HSE06 with spin–orbit coupling predicts that the InGaAs (In fraction 0.75)–InGaAs (In fraction 0.625) heterointerface on a (110) InP substrate has an electron barrier from the first layer into the second of 0.025 eV, a hole barrier from the first layer into the second of 0.055 eV, a calculated first layer's gap of 0.473 eV and a calculated second layer's gap of 0.553 eV.

HSE06 with spin–orbit coupling gives Cd0.0625Mg0.9375Te/CdTe on CdTe(001) an electron barrier from the first layer into the second of -0.890 eV, a hole barrier from the first layer into the second of -0.610 eV, a calculated first layer's gap of 2.767 eV and a calculated second layer's gap of 1.266 eV.

HSE06 with spin–orbit coupling predicts that the MgS<sub>0.875</sub>Se<sub>0.0625</sub>Te<sub>0.0625</sub>–ZnMgSe (Zn fraction 0.9375) heterointerface on a (001) GaAs substrate has an electron barrier from the first layer into the second of -0.465 eV, a hole barrier from the first layer into the second of -0.737 eV, a calculated first layer's gap of 3.572 eV and a calculated second layer's gap of 2.371 eV.

HSE06 with spin–orbit coupling gives Al0.9375Ga0.0625Sb/In0.625Ga0.375As0.4375Sb0.5625 on GaSb(001) an electron barrier from the first layer into the second of -1.051 eV, a hole barrier from the first layer into the second of -0.225 eV, a calculated first layer's gap of 1.423 eV and a calculated second layer's gap of 0.147 eV.

HSE06 with spin–orbit coupling predicts that the GaSb–GaAsSb (Sb fraction 0.8125) heterointerface on a (001) InAs substrate has an electron barrier from the first layer into the second of -0.243 eV, a hole barrier from the first layer into the second of 0.055 eV, a calculated first layer's gap of 0.610 eV and a calculated second layer's gap of 0.422 eV.

HSE06 with spin–orbit coupling predicts that the InAlAs (In fraction 0.375)–AlAsSb (Sb fraction 0.625) heterointerface on a (110) InP substrate has an electron barrier from the first layer into the second of 0.161 eV, a hole barrier from the first layer into the second of -0.439 eV, a calculated first layer's gap of 1.559 eV and a calculated second layer's gap of 1.280 eV.

HSE06 with spin–orbit coupling predicts that the In<sub>0.625</sub>Ga<sub>0.375</sub>As<sub>0.25</sub>Sb<sub>0.75</sub>–In<sub>0.5</sub>Al<sub>0.5</sub>As<sub>0.25</sub>Sb<sub>0.75</sub> heterointerface on a (110) In<sub>0.375</sub>Al<sub>0.625</sub>Sb substrate (remark: a layer has next to no gap) has an electron barrier from the first layer into the second of 0.499 eV, a hole barrier from the first layer into the second of 0.199 eV, a calculated first layer's gap of 0.044 eV and a calculated second layer's gap of 0.742 eV.

a dielectric-dependent hybrid with spin–orbit coupling predicts that the CaHfO<sub>3</sub>–PbHf<sub>0.25</sub>Sn<sub>0.75</sub>O<sub>3</sub> heterointerface on a (001) PbHf<sub>0.25</sub>Sn<sub>0.75</sub>O<sub>3</sub> substrate (remark: this method failed a lab check: barrier for electrons) has an electron barrier from the first layer into the second of -1.808 eV.

a dielectric-dependent hybrid with spin–orbit coupling predicts that β-Ga2O3/β-Al0.25Ga1.75O3 on β-Al0.75Ga1.25O3(001) has an electron barrier from the first layer into the second of 0.193 eV, a calculated first layer's gap of 5.210 eV and a calculated second layer's gap of 5.407 eV.

HSE06 with spin–orbit coupling predicts that the In<sub>0.8125</sub>Al<sub>0.1875</sub>As<sub>0.875</sub>Sb<sub>0.125</sub>–In<sub>0.8125</sub>Ga<sub>0.1875</sub>As<sub>0.875</sub>Sb<sub>0.125</sub> heterointerface on a (001) GaSb substrate has an electron barrier from the first layer into the second of -0.207 eV, a hole barrier from the first layer into the second of -0.099 eV, a calculated first layer's gap of 0.447 eV and a calculated second layer's gap of 0.141 eV.

a dielectric-dependent hybrid with spin–orbit coupling predicts that the Sr<sub>0.5</sub>Pb<sub>0.5</sub>HfO<sub>3</sub>–LaScO<sub>3</sub> heterointerface on a (001) LaScO<sub>3</sub> substrate (remark: this method failed a lab check: barrier for electrons) has an electron barrier from the first layer into the second of 1.188 eV.

HSE06 with spin–orbit coupling gives the AlAsSb (Sb fraction 0.5625)–InGaAs (In fraction 0.625) heterointerface on a (001) InP substrate an electron barrier from the first layer into the second of -0.974 eV, a hole barrier from the first layer into the second of 0.030 eV, a calculated first layer's gap of 1.480 eV and a calculated second layer's gap of 0.536 eV.